Calculated properties

[r²SCAN] hexagonal Ti5Si3 in P63/mcm, no. 193, one extra Ag atom, on a Si site, having kicked out the Si atom: Ag magnetic moment = 0 μB, relaxation volume = 18.6 Å3, closest Ag-Ti contact = 2.68 Å, closest Ag-Si contact = 2.95 Å